Calculated properties

ZnAl2TiN4 [R3m]
functional: HSE06
heat of formation: -1.20 eV/atom

Ba4YMn3O12 [#166]
functional: r2SCAN+U
computed E_gap: 0.00 eV

IrSbTe [#198]
functional: HSE06
computed E_gap: 1.26 eV

Li4(PO4)F [I-4]
functional: HSE06
computed E_gap: 8.10 eV

Sr2IrNbO6 [C2/m]
functional: HSE06
computed E_gap: 2.73 eV

W11B4P4 [#115]
functional: r2SCAN
bulk elastic modulus: 301 GPa

MnCoPt [P4/nmm]
functional: r2SCAN
remark: the magnetic order is undecided
net magnetic moment μ: 0.00 Bohr magnetons per atom

MnV2S4 [#12]
functional: r2SCAN
remark: the magnetic order is undecided
net magnetic moment μ: 0.00 Bohr magnetons per atom

hexagonal Cs2AgCrCl6
functional: PBE
cell volume per atom: 29.2 A^3/atom

CsMnBr3 [#221]
functional: r2SCAN+U
computed direct band gap: 3.44 eV

EuAl2Ge2 [#164]
functional: r2SCAN
mass density: 5.27 g cm⁻³
cohesive energy: 3.94 eV/atom
N(E_F): 0.27 per eV per atom

K2CdPb [Cmcm]
functional: r2SCAN
mass density: 4.26 g cm⁻³
energy relative to competing phases: -55 meV per atom
cohesive energy: 1.67 eV/atom